Within DFT (LDA), berndtite (SnS2) (P-3m1, #164) (+2% equibiaxial strain in (0001)) is found to have an electron band mass of 0.36 m_0.

Within DFT (LDA), Na2HI (P4/mmm, #123) is found to have an electron band mass of 0.38 m_0.

PbZnS2 (P-4m2, #115) was studied in RPBE, where its electron band mass equals 0.37 m_0.

Within DFT (PBEsol), InAl2P2As (I-4m2, #119) (in the unit cell of GaAl2P2As) is found to have an electron band mass of 0.31 m_0.

YScIn2N4 (I-4m2) was studied in DFT (r2SCAN), where its electron band mass equals 0.21 m_0.

Within DFT (PBEsol), CaMg2Bi2 (P-3m1, #164) is found to have an electron band mass of 0.04 m_0.

Within TPSS, 3C-SiC (uniaxial [001] strain of -1%) (remark: doubtful: the result may have an error that comes from the set-up or the analysis) is found to have an electron band mass of 0.29 m_0. When unstrained SiC (zincblende, F-43m) is measured, the electron mass is 0.31 m_e.

AlBPSb (P3m1, #156) was studied in RPBE, where its electron band mass equals 0.27 m_0.